r2SCAN+rVV10 run on CrCo₂Ge Heusler alloy finished: average volume per atom = 11.4 Å³ per atom
DFT-r2SCAN run on cubic GaCu₃O₆ (Ia3̄, No. 206) finished: maximum local magnetic moment = 0.90 Bohr magnetons, saturation magnetisation μ_0M_s = 0.00 T, energetic preference for ferromagnetism over the lowest-lying alternative ordering = -25 meV per magnetic atom
the RPA on the spins' coupling (on r2SCAN+U's orbitals) run on cubic VMgO₂ (Fd3̄m, No. 227) finished: energy of antiparallel relative to parallel spins in the random phase approximation = -215 meV per magnetic atom
DFT-r2SCAN run on hexagonal U₃N₅ (P6₃/mmc, No. 194) finished: E_form = -1.53 eV atom⁻¹
r2SCAN+rVV10 run on monoclinic Sn₃MoAs₆ (P2₁, No. 4) finished: E_form = -0.08 eV atom⁻¹
HSE06+D3 run on MnGeTeO6 (P-31c) finished: theoretical bandgap energy = 3.46 eV
r2SCAN+U run on monoclinic Cd₂CuO₃ (C2/c, No. 15) finished: E_form = -1.11 eV atom⁻¹
r2SCAN+rVV10 run on ZnSnWSe5 (P1) finished: average volume per atom = 23.7 Å³ per atom
DFT-r2SCAN run on Nb12CrGa5C6 (P-62m) finished: modulus of rigidity = 98 GPa, tensile modulus = 249 GPa
DFT-r2SCAN run on hexagonal CrTb₆Te₂ (P6̄2m, No. 189) finished: modulus of rigidity = 29 GPa, tensile modulus = 75 GPa
DFT-r2SCAN run on tetragonal YCa₂P (I4/mmm, No. 139) finished: average volume per atom = 28.3 Å³ per atom
DFT-r2SCAN run on monoclinic Zn₃Mn₂V₅ (C2/m, No. 12), without spin polarization finished: E_form = 0.09 eV atom⁻¹
DFT-r2SCAN run on orthorhombic Pd₂Co₇B (Cmcm, No. 63) finished: theoretical bandgap energy = 0.00 eV
DFT-r2SCAN run on orthorhombic Zn₃BaO₄ (Pmc2₁, No. 26) finished: total magnetic moment per atom = 0.00 μ_B/atom
DFT-r2SCAN run on trigonal RbSbO₃ (P3̄1c, No. 163) finished: modulus of rigidity = 35 GPa, tensile modulus = 89 GPa
DFT-r2SCAN run on orthorhombic ordered Ba₀.₅Sr₀.₅In₂ (Imm2, No. 44) finished: theoretical bandgap energy = 0.00 eV